Task: estimate the DFT-r2SCAN result for a neutral Hf vacancy in HfZrC2 (space group R-3m) (under +1% of biaxial strain in the (0001) plane ({111} on the underlying cubic axes), 32-atom cell).
Answer: density of states within about 0.4 eV of the Fermi energy 0.281 states/eV per atom